rev-vdW-DF2 run on N2 Sn1 Zn1 (P6̄m2, No. 187) finished: volume = 13.5 Å³ per atom